First-principles data

With HSE06 on r2SCAN geometries, we obtain for a Ga atom (neighbours O at 1.85, 1.86, 1.86 and 1.93 Å; nearest metal In at 3.05 Å; 2.41 Å from the defect) at an O vacancy (charge +2; the missing O was bonded to 1 In and 2 Ga; nearest metals Ga at 2.1 Å, In at 2.2 Å, Ga at 2.4 Å, Zn at 3.0 Å and Ga at 3.0 Å) in non-crystalline InGaZnO4 formed by cooling at 270 kelvin per picosecond (remark: such values missed their lab check; a learned potential made the glass; includes a lasting rearrangement of the glass) a nuclear quadrupole coupling constant C_Q of ⁷¹Ga of 34.2 MHz and a η_Q of 0.16.